According to optB86b-vdW, Va_N^{0} (site 2 of 3) in Ti7CN6 [No. 12] (42-atom host supercell, chemical potentials taken from the elemental phases) (remark: doubtful: it includes the strain energy of another functional's geometry) has a formation enthalpy of 3.0 eV.
According to GGA-PBEsol, B_i^{0} in TaNbMo2C2 [No. 156] (24-atom host supercell, chemical potentials taken from the elemental phases) has a formation enthalpy of 0.2 eV.